First-principles data

formula & space group & case & functional & theoretical band gap [eV] \\
\hline
monoclinic HgP$_{2}$ & Cm, #8 & (11$\bar{2}$0) surface plane, 10.0 Å film & HISS+SOC & 0.0 \\
tetragonal RuCoYGe$_{2}$ & I$\bar{4}$m2, #119 & (100) surface plane, 6.1 Å film & hybrid DFT (HSE06) & 0.0 \\